Simulation summary

r2SCAN+rVV10 run on r-BS in R-3m finished: calculated density = 2.59 g/cm³, E_compound − E_competing phases = -43 meV/atom, cohesive energy per atom = 5.18 eV/atom
r2SCAN+U run on NaAlCr4O8 in F-43m finished: calculated density = 4.40 g/cm³, E_compound − E_competing phases = 50 meV/atom
DFT-r2SCAN run on Re3ON in P-3m1, #164 finished: calculated density = 16.50 g/cm³, E_compound − E_competing phases = 55 meV/atom, cohesive energy per atom = 6.56 eV/atom, N(EF) = 0.31 per eV per atom
r2SCAN+rVV10 run on Bi2InO6 in P4_2/mnm, #136 finished: calculated density = 8.36 g/cm³, E_compound − E_competing phases = 40 meV/atom, cohesive energy per atom = 4.04 eV/atom, N(EF) = 0.18 per eV per atom
r2SCAN+rVV10 run on LiPtSe in F-43m, #216 finished: calculated density = 9.15 g/cm³, E_compound − E_competing phases = 362 meV/atom, cohesive energy per atom = 3.97 eV/atom, N(EF) = 0.49 per eV per atom
r2SCAN+rVV10 run on DyGaSb2 in C222_1, #20 finished: calculated density = 7.88 g/cm³, E_compound − E_competing phases = 82 meV/atom, N(EF) = 0.19 per eV per atom
DFT-r2SCAN run on CaZr2N3 in P-3m1, #164 finished: calculated density = 5.71 g/cm³, E_compound − E_competing phases = -8 meV/atom, cohesive energy per atom = 6.48 eV/atom, N(EF) = 0.19 per eV per atom
optB86b-vdW run on HfMo2O8 in P-3m1 finished: calculated density = 4.70 g/cm³, E_compound − E_competing phases = 17 meV/atom
r2SCAN+rVV10 run on Mg6Be24Se25S5 in Pm finished: calculated density = 3.99 g/cm³, E_compound − E_competing phases = 27 meV/atom, cohesive energy per atom = 4.19 eV/atom
r2SCAN+U run on FeCr(BO3)2 in R-3, #148 finished: calculated density = 4.24 g/cm³, E_compound − E_competing phases = 0 meV/atom
r2SCAN+U run on Cs3NiO3 in Pbca finished: calculated density = 5.20 g/cm³, E_compound − E_competing phases = 25 meV/atom
DFT-r2SCAN run on Fe2CoNi5 in I4/mmm, #139 finished: calculated density = 8.90 g/cm³, E_compound − E_competing phases = 11 meV/atom, cohesive energy per atom = 4.77 eV/atom, N(EF) = 0.38 per eV per atom
DFT-r2SCAN run on HfB2O5 in P4/nbm finished: calculated density = 5.83 g/cm³, E_compound − E_competing phases = 13 meV/atom, cohesive energy per atom = 7.13 eV/atom
DFT-PBEsol run on NiBe3 in I4/mmm, #139 finished: calculated density = 4.30 g/cm³, E_compound − E_competing phases = 11 meV/atom, N(EF) = 0.25 per eV per atom
DFT-r2SCAN run on hafnium indium carbide MAX phase in P6_3/mmc, #194 finished: calculated density = 11.42 g/cm³, E_compound − E_competing phases = -36 meV/atom, cohesive energy per atom = 6.50 eV/atom, N(EF) = 0.23 per eV per atom [expt.: density = 11.57 g/cm³ (theoretical density from lattice parameters)]
r2SCAN+rVV10 run on Ba2ErPaO6 in C2/m, #12 finished: calculated density = 7.80 g/cm³, E_compound − E_competing phases = -70 meV/atom
r2SCAN+rVV10 run on HgMo2Te4 in R-3m, #166 finished: calculated density = 8.14 g/cm³, E_compound − E_competing phases = 16 meV/atom, cohesive energy per atom = 3.50 eV/atom
DFT-r2SCAN run on W2AlSi3 in P4mm, #99 finished: calculated density = 9.59 g/cm³, E_compound − E_competing phases = 11 meV/atom, cohesive energy per atom = 5.86 eV/atom, N(EF) = 0.32 per eV per atom
DFT-r2SCAN run on B7O3N5 in R3m, #160 finished: calculated density = 3.46 g/cm³, E_compound − E_competing phases = 183 meV/atom, cohesive energy per atom = 6.64 eV/atom
DFT-r2SCAN run on γ-BiB3O6 in P21/c finished: calculated density = 6.17 g/cm³, E_compound − E_competing phases = -14 meV/atom, cohesive energy per atom = 6.09 eV/atom [expt.: BiB3O6 (C2): density = 4.9 g/cm³]
DFT-r2SCAN run on CaCo2Si2 in I4/mmm, #139 finished: calculated density = 4.81 g/cm³, E_compound − E_competing phases = -48 meV/atom, cohesive energy per atom = 4.72 eV/atom, N(EF) = 0.32 per eV per atom
DFT-r2SCAN run on PrFeO4 in C2/c, #15 finished: calculated density = 5.94 g/cm³
DFT-r2SCAN run on Nd2B5C3 in Amm2, #38 finished: calculated density = 5.48 g/cm³, E_compound − E_competing phases = 108 meV/atom, N(EF) = 0.13 per eV per atom
DFT-r2SCAN run on HfZr in P-6m2 finished: calculated density = 9.77 g/cm³, E_compound − E_competing phases = 31 meV/atom, cohesive energy per atom = 6.02 eV/atom, N(EF) = 0.68 per eV per atom